{"compound": "SrTl(110) [Pm-3m] contact on strontium stannate (001) [Pnma]", "method": "r2SCAN+rVV10 with HSE06 band edges", "remark": "this method failed a lab check: a barrier's change between two metals on one substrate", "Schottky barrier to the conduction band [eV]": 0.21, "Schottky barrier to the valence band [eV]": 3.36}
{"compound": "silver/Cd2SeTe(001) Schottky contact", "method": "r²SCAN", "interface energy [J m⁻²]": 0.57}